Calculated properties

formula & space group & case & theory & remark & result \\
\hline
(001) SrPdSi surface & P2_13 & t_film = 9.7 Å & vdW-DF & doubtful: it includes the strain energy of another functional's geometry & surface energy γ 1.07 J m⁻² \\
CuBiSeTe & - & two-dimensional crystal & DFT (r2SCAN) & - & unit-cell parameter a 4.238 Å; out-of-plane distance between the outermost atoms 10.94 Å \\
(100) BaCo2Ge2 surface & I4/mmm & t_film = 9.9 Å & hybrid DFT (HSE06) & - & calculated bandgap energy 0.00 eV \\
famatinite Cu3SbS4 & I-42m & P_Sb, on 1 of 4 sublattice sites & hybrid DFT (HSE06) & doubtful: it includes the strain energy of another functional's geometry & energy of substitution -0.45 eV \\
La4YCu5 & P4/mmm & (110) surface, 5.0 Å film & r2SCAN+SOC & - & workfunction 2.74 eV \\
(010) Pb3SSe2 surface & C2/c & t_film = 12.8 Å & hybrid DFT (HSE06) & - & calculated bandgap energy 1.58 eV \\
CrRh2Sb & I4/mmm & Mo_Cr, on 1 of 8 sublattice sites & DFT (r2SCAN) & - & unit-cell parameter a 4.088 Å; lattice constant c 7.336 Å; mean dopant–neighbour distance over the 12 closest atoms 2.802 Å; relative variation of the volume per atom 0.521 % \\
Ca3Mg4Ge4 & C2/m & Zn substituting for Ge (6-fold site), 1 in 12 & DFT (PBEsol) & - & energy of substitution 1.17 eV \\